compound & system & functional & remark & C_Q(¹⁷O) [MHz] & electric-field-gradient (EFG) asymmetry η \\
\hline
amorphous InGaZnO$_4$ with a low mass density of 5.53 g cm⁻³ & O atom (bonded to 1 In, 1 Ga and 2 Zn at 2.00 to 2.15 Å), pristine structure from quench run 5 & r2SCAN & such values missed their lab check; a learned potential made the glass & 2.57 & 0.29 \\